{"formula": "bare (0001)-oriented β-Si₃N₄ surface", "case": "surface N atom (bonded to 2 Si, and to C of the adsorbate; 0.3 Å below the adsorbate-free surface's top heavy atom; one of 3 alike) beside intact adsorbed pyridine, coverage 0.67 per nm²", "xc": "r²SCAN on r²SCAN+rVV10 geometries", "remark": "the surface is metastable, as it has a lower form", "Bader effective charge of nitrogen in the ground state [e]": -1.88, "Bader charge of N with the core hole (hole charge included) [e]": -1.50, "initial-state N 1s CLS range over like atoms (max − min) [eV]": 0.16}